PBEsol on HSE06 geometries run on hexagonal La2O3 (P-3m1), F on O's site next to Hf on La's site, charge -1, spin 1/2, on the O site with 6 La at a mean 2.73 Å, about C1 symmetry, nucleus: La with 6 O at 2.35 to 2.91 Å and 1 F at 2.76 Å, with the most spin (remark: the cell is far too small for this state) finished: net spin on the atom (in its Voronoi cell) = 0.112 electrons
r²SCAN run on additional Br atom in a-TaN, mean across simulation boxes, uncorrected for zero-point motion (remark: not checked against measurements; a site's energy may be too low, if the glass itself settled; a most stable site has a host atom moved to another place, and a lower one may have been missed; a cell of the glass isn't fully settled; a learned potential made the glass) finished: solution energy at the most stable site (per atom, from Br2 gas) = 0.20 eV
PBEsol on HSE06 geometries run on AlN, vanadium at the Al position, charge 0, spin 1, about C3v symmetry, nucleus: Al with 4 N at 1.88 to 1.90 Å, 3.13 Å from the atom with the most spin, mean of 6 alike finished: quadrupole coupling eQVzz/h of ²⁷Al = 1.64 MHz, net spin on the atom (in its Voronoi cell) = 0.007 electrons
HSE06 on r²SCAN+rVV10 geometries run on unsupported (100) nanosheet comprising 6 cationic layers of c-HfO₂ (Fm-3m), with 2 adsorbed H₂O per face in a 25 Å² surface unit cell (remark: not checked against measurements) finished: energy of the crystal that it was cut from relative to the bulk monoclinic (P21/c) phase = 237.2 meV per cation
HSE06-D3(BJ)//r²SCAN+rVV10 run on BaF₂(111), reaction Ba* + 2 F* + 2 SiH4(g) → Ba vacancy + BaH2(g) + 2 SiH3F(g) at a top Ba atom (originally bonded to 7 F), 1.48 nm² slab cell (remark: r2SCAN+rVV10 missed its lab check on which materials etch) finished: overall reaction energy per atom removed = 8.40 eV
r²SCAN run on Ga dangling bond with three N back-bonds and added SH near the Si₃N₄ interface on the polar faces of GaN, distance from interface 1 0.6 Å, within GaN, (0001) Ga-face in contact with Si₃N₄ (remark: one site in one model; the site was built around H, so may be tight; a lower structure may be missing; the passivant also bonds to other atoms; a nearby site is lower; a lower state of another sort isn't counted; the defect moves or rebonds away from this site; its depth differs with its charge; not checked against measurements) finished: binding energy (positive if bound) relative to a free SH radical (charge 0 before and after) = 2.54 eV, binding energy (positive if bound) relative to a free SH radical (Fermi level at mid-gap of GaN) = 1.76 eV
ωB97M-V//ωB97X-D3(BJ) run on the gas-phase dissociation RuH(hfac)(CO)2⁺ → RuH(CO)2⁺ + hfac, hfac: hexafluoroacetylacetonato (remark: not checked against measurements) finished: dissociation energy at 0 K = 3.08 eV
r²SCAN+rVV10 run on shorted parallel-plate capacitor made of (0001)-oriented WZ Al₀.₆₇Sc₀.₃₃N and (111)-oriented, titanium-terminated TiN electrodes, 8 cation planes thick, ordered alloy with zigzag chains of the rarer cation, rock-salt TiN strained to fit the film, single domain, with 1/3 O added for each outermost cation at its top interface, polarized toward the top interface, planes counted from the interface that the polarization points away from (remark: not checked against measurements; the electrode is strained by up to 5.6%) finished: mean cation Bader charge in cation plane 7 = 2.23 e, mean cation Bader charge in cation plane 8 = 2.01 e
B3LYP-D4/C-PCM with no outer waters run on Ca(C₂H₄O₇P₂)(H₂O)₅²⁻ (aq), pentagonal bipyramidal, singlet, ligand bound by 2 phosphoryl O, protonated at alcohol O; ligand, in any protonation state: 1-hydroxyethane-1,1-diphosphonate finished: shortest bond length from Ca to the ligand's phosphoryl O = 2.361 Å, longest bond length from Ca to the ligand's phosphoryl O = 2.373 Å, shortest bond length from Ca to water = 2.397 Å, longest bond length from Ca to water = 2.520 Å
r²SCAN run on an In dangling bond (backed by two As and one O) near the interface of HfO2 on In-terminated InAs(001), 0.3 Å into the InAs from interface 1, the upper cation-terminated (001) face of InAs against HfO2, total charge +1, reaction: In-H → bare In + H in a nearby bond (remark: one path at one site in one model; the bonds that change differ from those named; not checked against measurements) finished: energy of the transition state relative to the neutral passivated site alone and a hole at the valence edge of InAs = 0.90 eV, energy of the final state relative to the neutral passivated site alone and a hole at the valence edge of InAs = 0.54 eV
r²SCAN run on MoC (P-6m2), interstitial Pd (remark: not checked against measurements; it pushes an atom of C off its site) finished: solution energy (against bulk Pd) = 9.56 eV
HSE run on InGaZnO₄ (No. 10), Re at the Ga position (Re(Ga)), Ga and Zn ordered in rows, charge +1, spin 3/2, about C1 symmetry, nucleus: Ga with 5 O at 1.85 to 2.21 Å, 3.5 Å from the atom with the most spin (remark: the isotropic part lacks core polarization) finished: principal ⁶⁹Ga hyperfine value (smallest in size) = 69.7 MHz, principal ⁶⁹Ga hyperfine value (middle in size) = 69.7 MHz, principal ⁶⁹Ga hyperfine value (largest in size) = 77.3 MHz